{"compound": "wurtzite aluminum nitride", "system": "defect pair of calcium at the aluminum position and boron at the aluminum position, charge +1, C1 symmetry, local vibrational mode: the highest of 2, mainly a stretch of N-B", "method": "r²SCAN", "kinetic energy distribution (KED) fraction for the B atom in the defect": 0.60, "squared amplitude of the normalised mass-weighted eigenvector on one N atom at a distance of 1.45 Å from the defect B": 0.35, "vibration angle of the defect's B atom with respect to the c-axis [degrees]": 10}
{"compound": "4H-silicon carbide", "system": "defect pair of antisite silicon on the carbon sublattice and antisite carbon on the silicon sublattice, 4H polytype, charge +1, Cs symmetry, local vibrational mode: the 5th highest of 5, mostly of atoms other than the defect's C and Si, in a phonon gap", "method": "r²SCAN", "squared amplitude of the mode's normalized mass-weighted eigenvector on one C atom 1.67 Å from the defect's C": 0.22, "squared amplitude of the mode's normalized mass-weighted eigenvector on one C atom 1.66 Å from the defect's C": 0.17, "squared amplitude of the normalized mass-weighted eigenvector on a nearby C atom (larger value of 2 such atoms)": 0.09, "modal KE fraction (nearby C, lower value of 2)": 0.06, "kinetic energy distribution (KED) fraction for the Si atom in the defect": 0.02}
{"compound": "alpha-gallium nitride", "system": "defect pair of zinc at the gallium position and silicon at the gallium position, charge 0, C1 symmetry, local vibrational mode: the 8th highest of 8, in a phonon gap", "method": "r²SCAN", "kinetic energy distribution (KED) fraction for the Si atom in the defect": 0.37, "squared amplitude of the normalised mass-weighted eigenvector on one N atom at a distance of 1.74 Å from the defect Si": 0.16, "fractional contribution to the mode's kinetic energy from the larger contributor of 2 nitrogen atoms 1.79 Å from the defect's silicon": 0.10, "fractional contribution to the mode kinetic energy from a Ga atom in the neighbourhood of the defect": 0.08, "squared amplitude of the normalised mass-weighted eigenvector on one N atom at a distance of 1.78 Å from the defect Si": 0.04, "kinetic energy distribution (KED) fraction for the more weakly contributing of 2 N atoms located 1.79 Å from the defect Si": 0.03}
{"compound": "A-lanthanum oxide", "system": "defect pair of the hydrogen interstitial and the hydrogen interstitial, charge 0, C2h symmetry, local vibrational mode: the 3rd highest of 4, mainly a rattling of the whole H2 molecule", "method": "r²SCAN", "fraction of the mode's kinetic energy on the other of the two defect H atoms": 0.48, "fraction of the mode's kinetic energy on one of the two H atoms of the defect": 0.46, "tilt of the oscillation direction away from the c-axis for the other H atom of the defect complex [degrees]": 56}
{"compound": "zincblende indium phosphide", "space_group": "F-43m", "system": "defect pair of oxygen at the phosphorus position and oxygen at the phosphorus position, charge 0, C2v symmetry, local vibrational mode: the 4th highest of 5, shared by the defect's O and O", "method": "r²SCAN", "fraction of the mode's kinetic energy on the other of the two defect O atoms": 0.48, "fraction of the mode's kinetic energy on one of the two O atoms of the defect": 0.39, "angular deviation from ⟨110⟩ of the motion of the other atom of the defect's oxygen pair [degrees]": 1}
{"compound": "zincblende aluminum arsenide", "system": "defect pair of oxygen at the arsenic position and beryllium at the aluminum position, charge 0, C3v symmetry, local vibrational mode: the 2nd highest of 7, 2-fold degenerate", "method": "r²SCAN", "kinetic energy distribution (KED) fraction for the O atom in the defect": 0.74, "fractional contribution to the mode's kinetic energy from the largest contributor of 3 aluminum atoms 1.93 Å from the defect's oxygen": 0.07, "fractional contribution to the mode's kinetic energy from the 2nd largest contributor of 3 aluminum atoms 1.93 Å from the defect's oxygen": 0.07, "kinetic energy distribution (KED) fraction for the 3rd most contributing of 3 Al atoms located 1.93 Å from the defect O": 0.06}
{"compound": "wurtzite zinc oxide", "space_group": "P6_3mc", "system": "defect pair of sulfur at the oxygen position and sodium at the zinc position, charge +3, C1 but nearly Cs symmetry, local vibrational mode: the 6th highest of 6 found about its light atoms, mostly of atoms other than the defect's S, in a phonon gap", "method": "r²SCAN", "remark": "further local modes may be missing", "mode KE fraction on one Na (2.65 Å from defect S)": 0.41, "fractional contribution to the mode's kinetic energy from the larger contributor of 2 oxygen atoms 1.63 Å from the defect's sulfur": 0.21, "kinetic energy distribution (KED) fraction for the more weakly contributing of 2 O atoms located 1.63 Å from the defect S": 0.14, "kinetic energy distribution (KED) fraction for the S atom in the defect": 0.08}